DFT results

At the r²SCAN+U+rVV10 level, monoclinic Fr6Co2O5 (Cm) shows a nearest neighbours (Co–O) of 1.83 Å and a nearest neighbours (Fr–O) of 2.94 Å. At the r2SCAN meta-GGA level, tetragonal CaY2As2 (P4/mbm) shows a nearest neighbours (Y–As) of 2.93 Å and a nearest neighbours (Ca–As) of 2.98 Å. According to r²SCAN+U, monoclinic RbCuCl3 (C2/c) has a nearest neighbours (Cu–Cl) of 2.28 Å and a nearest neighbours (Rb–Cl) of 3.35 Å. At the r2SCAN meta-GGA level, Sr3InGaSn2 (Imm2) shows a nearest neighbours (In–Ga) of 2.59 Å, a nearest neighbours (Ga–Sn) of 2.73 Å, a nearest neighbours (In–Sn) of 2.85 Å, a nearest neighbours (Sr–Ga) of 3.39 Å and a nearest neighbours (Sr–Sn) of 3.45 Å.